Calculated properties

- amorphous InGaZnO4 with a low mass density of 5.53 g cm⁻³, In atom (bonded to 6 O at 2.11 to 2.25 Å), quenched sample no. 7, free of defects: HSE06 on r2SCAN geometries (remark: such values missed their lab check, which had only other elements; a learned potential made the glass) ¹¹⁵In C_Q -119 MHz